Within DFT-PBEsol, a neutral Ru-on-Ir antisite in Mo5RuIrAl (Pmm2) (32-atom cell, from the pure elements) is found to have a ΔE_f of 0.66 eV.